Within WC, V_Al[0] (site 2 of 2) in Al3Sn in I4/mmm (simulation box of 32 atoms) (remark: doubtful) is found to have a density of states within about 0.4 eV of the Fermi energy of 0.486 states/eV per atom. I_i[0] in ordered RbO3I0.5Br0.5 in R3m (30-site supercell, all Δμ = 0 relative to the elemental phases) was studied in PBEsol, where its E_form equals 1.75 eV. Al_Ge in rhombohedral cesium germanium tribromide (substitution level 1/7) was studied in r2SCAN (remark: doubtful: it includes the strain energy of another functional's geometry), where its energy of substitution equals -0.56 eV. the TiGe2O6 (0 0 1) surface in C2 (film thickness 5.9 Å) was studied in HSE06, where its ionization potential (IP) equals 8.96 eV. Within PBEsol+D3(BJ), an isolated sheet of tetragonal tin monoxide (number of layers: 4) is found to have an ionization potential (IP) of 4.13 eV. Measurements on SnO (P4/nmm) find an ionisation energy of 4.65 eV (film, p-type, measured in air, photoelectron spectroscopy in air). Within PBE, ordered NaBr0.75Cl0.25 in Pm-3m is found to have an incompressibility of 20 GPa. Within PW91, the ferroelectric orthorhombic zirconium dioxide (1 0 0) surface (film thickness 5.3 Å) is found to have an electron affinity of 3.56 eV. Measurements on ZrO2 (phase not stated) find an electron affinity of 2.07 eV. Within WC, the B3 beryllium sulfide (1 1 0) surface (film thickness 15.5 Å) (remark: doubtful: it includes the strain energy of another functional's geometry) is found to have a surface energy per unit area of 0.93 J m⁻². the AgCuNiSn (1 0 0) surface in Pmn21 (film thickness 4.3 Å) was studied in PBEsol, where its average distance from each atom to its closest neighbor equals 2.532 Å, its slab thickness d between the centres of the outermost atoms equals 2.487 Å and its separation of the closest pair of atoms equals 2.436 Å. hexagonal gadolinia in P-3m1 was studied in r²SCAN+D3(BJ)-ATM, where its largest local magnetic moment (spin contribution) equals 6.828 Bohr magnetons. Within PBE, Y3In2AlGa2N8 in Cm is found to have a hole conductivity effective mass (directional harmonic mean) of 1.190 mₑ. the 4H-copper (0001) surface (film thickness 14.7 Å) was studied in PBE+D4, where its WF equals 4.76 eV. When Cu (Fm-3m) is measured, the work function is 4.7 eV (approximate value, photoelectric). Within r2SCAN, a neutral Nb-on-Al antisite in NbRu2Al in Fm-3m (32-atom cell) is found to have a mean outward displacement of first-shell atoms from the defect site of 0.008 Å and a largest atomic shift in the host crystal of 0.037 Å. Within LDA, CdMgZn4Se6 in P3m1 is found to have an E_f of -0.72 eV per atom. Within PBEsol, CrSeTe in P3m1 is found to have a density of states within about 0.2 eV of the Fermi energy of 0.520 states/eV per atom, a ⟨v_F⟩ of 4.365 10⁵ m/s, a degree of spin polarisation around E_F of 55.43 % and a largest local magnetic moment (spin contribution) of 2.450 Bohr magnetons. Cu_Ni in NiCoSi4 in R-3m (substitution level 1/4) was studied in LDA, where its density of states within about 0.4 eV of the Fermi energy equals 0.222 states/eV per atom.